Compound & Case & Method & Result \\
\hline
the sixth transition state in the aqueous cleavage of the Ge-O bond of Ge(OH)F2-OGe(OH)3 (a cluster model of GeO2) by HF2⁻ & 3 further explicit waters, etchant at 1 mol/L, associative path; at this point: Ge-O breaks & B3LYP-D4/C-PCM & Ge–O(leaving group) distance 3.138 Å; imaginary-mode frequency ν_i (magnitude) 41 1/cm \\
second intermediate of Ge-O bond cleavage by HF and H3O⁺ in water, computed on the Ge(OGeH3)(OH)2-OGeH3 cluster model of GeO2 & 3 further explicit waters, etchant at 1 mol/L, its parts already together, associative path; at this point: adduct & B3LYP-D4/C-PCM & Ge–O(leaving group) distance 1.956 Å; length of the new Ge-F bond 1.874 Å; angle between the newly formed bond and the leaving-group bond 177 ° \\
1st TS for Ge-O cleavage with HF2⁻(aq) as the etching species and the Ge(OH)3-OGe(OH)3 cluster standing in for GeO2 & 4 further explicit waters, etchant at 1 mol/L, associative path; at this point: Ge-F forms & B3LYP-D4/C-PCM & Ge–O(leaving group) distance 1.784 Å; imaginary-mode frequency ν_i (magnitude) 101 1/cm; length of the forming Ge–F bond 2.503 Å; angle between the forming bond and the leaving-group bond 85 ° \\
the first intermediate in the aqueous cleavage of the Ge-O bond of GeF3-OSi(OH)3 (a cluster model of a silicate of Ge) by HF2⁻ & 3 further explicit waters, etchant at 1 mol/L, associative path; at this point: adduct & B3LYP-D4/C-PCM & Ge–O(leaving group) distance 1.760 Å \\
intermediate species in Ge–O bond rupture via F⁻ attack on Ge(OH)3-OGe(OH)3 (a molecular model of GeO2) in aqueous medium & 2 further explicit waters, etchant at 1 mol/L, associative path; at this point: adduct & B3LYP-D4/C-PCM & Ge–O(leaving group) distance 1.887 Å; length of the new Ge-F bond 1.872 Å; angle between the newly formed bond and the leaving-group bond 179 ° \\
second transition state in the aqueous cleavage of the Ge-O bond of Ge(OH)3-OSiH3 (a cluster model of SiGe's oxide) by OH⁻ & 2 further explicit waters, etchant at 1 mol/L, associative path; at this point: Ge-O breaks & B3LYP-D4/C-PCM & Ge–O(leaving group) distance 2.599 Å; imaginary-mode frequency ν_i (magnitude) 70 1/cm \\
third transition state in the aqueous cleavage of the Ge-O bond of GeF3-OSi(OH)3 (a cluster model of a silicate of Ge) by H3PO4 & 3 further explicit waters, etchant at 1 mol/L, associative path; at this point: Ge-O forms & B3LYP-D4/C-PCM & Ge–O(leaving group) distance 1.787 Å; imaginary-mode frequency ν_i (magnitude) 70 1/cm; length of the forming Ge–O bond 3.076 Å; angle between the forming bond and the leaving-group bond 77 ° \\